Calculated properties

| crystal | space group | method | shear modulus μ [GPa] | elastic modulus (E) [GPa] | Poisson's ratio ν | density ρ [g/cm³] | hydrostatic bulk modulus [GPa] | A^U |
|---|---|---|---|---|---|---|---|---|
| CsGa₃(SeO₃)₂F₆ | P6₃mc | r2SCAN | 26.6 | 65.1 | 0.22 | 4.39 | 31.7 | 2.0 |
| In₂HfF₆ | P-3m1 | r2SCAN | 8.8 | 21.3 | 0.20 | 4.56 | 11.1 | 0.98 |
| BiGaTi₂S₆ | P2₁/m | r2SCAN | 25.7 | 64.3 | 0.25 | 4.36 | 42.3 | 0.74 |
| Hg2BeTe3 | Cmc21 | r2SCAN+rVV10 | 19.7 | 52.0 | 0.32 | 7.36 | 48.2 | 0.32 |
| YAu₂Zn₅ | Immm | r2SCAN | 30.0 | 81.7 | 0.36 | 9.56 | 94.6 | 1.2 |
| YCo2AlC | Cmcm | r2SCAN | 77.0 | 197 | 0.28 | 6.00 | 149 | 0.33 |
| La₂CrVS₆ | P2₁/c | r2SCAN | 38.6 | 101 | 0.31 | 4.60 | 85.5 | 0.52 |
| CaLa2PdIn3Ge2 | Amm2 | r2SCAN | 39.2 | 98.4 | 0.26 | 6.89 | 66.8 | 0.40 |
| HoNiB₄ | I4/mmm | r2SCAN | 148 | 357 | 0.20 | 7.47 | 200 | 0.19 |
| La8P3NTe4 | R-3m | r2SCAN+rVV10 | 40.1 | 101 | 0.27 | 6.15 | 71.8 | 1.2 |
| NdTl | Pm-3m | r2SCAN | 18.8 | 50.9 | 0.35 | 9.87 | 58.0 | 3.1 |
| Pd₃PtIn₂ | Cmmm | r2SCAN | 44.6 | 122 | 0.37 | 12.4 | 156 | 0.99 |
| Y₃NS₃ | Pnma | r2SCAN | 37.5 | 96.1 | 0.28 | 4.25 | 72.3 | 0.57 |
| Ca₂InRuO₆ | P2₁/c | r2SCAN | 76.2 | 198 | 0.30 | 5.36 | 163 | 0.11 |
| Mg₄NiSn | Immm | r2SCAN | 16.5 | 44.7 | 0.35 | 3.73 | 49.4 | 4.7 |
| Sr₂MnPd₃Ge₄ | P-4m2 | r2SCAN | 32.9 | 87.5 | 0.33 | 6.99 | 84.8 | 0.68 |
| ScTiN₂ | R-3m | r2SCAN | 193 | 462 | 0.20 | 4.87 | 254 | 0.00 |
| LaPdGaN | P4/nmm | r2SCAN | 50.9 | 134 | 0.32 | 7.77 | 121 | 0.69 |
| CuAuO2 | C2/m | r2SCAN | 32.7 | 85.9 | 0.31 | 9.57 | 52.6 | 6.3 |
| Y₃Mg₂Ga | P-3m1 | r2SCAN | 33.6 | 82.9 | 0.23 | 4.16 | 51.9 | 1.6 |
| BaCa₂Mg₃ | P4/mmm | r2SCAN | 8.8 | 23.3 | 0.32 | 2.32 | 21.9 | 13 |
| Sc4MgRu | P4/mmm | r2SCAN | 38.9 | 97.9 | 0.26 | 3.89 | 65.4 | 0.73 |
| CdCo(AsO₄)(OH) | Pnma | r2SCAN+U | 40.7 | 107 | 0.32 | 5.41 | 93.0 | 0.62 |
| YScNb₂Ge₂ | P4mm | r2SCAN | 51.2 | 133 | 0.30 | 6.37 | 112 | 3.6 |